| formula | system | functional | remark | defect-induced Bader electron gain of the bottom electrode's own atoms | Bader electron transfer from the defect to the top electrode atoms | moved-O Bader charge [e] | penetration depth of the moved O into the electrode, measured from its first metal plane [Å] |
|---|---|---|---|---|---|---|---|
| shorted metal-ferroelectric-metal structure of Pca2_1 Hf0.5Zr0.5O2(001) with Cr(110) as top and bottom electrodes | 8 cation planes thick, ordered alloy, bcc Cr strained to fit the film, abrupt single-domain model, polarization counted from cubic fluorite, polarized from bottom to top, with one O moved from the film's outermost layer into the electrode at the bottom interface, one per 79 Å², neutral cell | r²SCAN+rVV10 | not checked against measurements; the electrode is strained by up to 5.4% | -0.49 | -0.02 | -1.26 | 0.81 |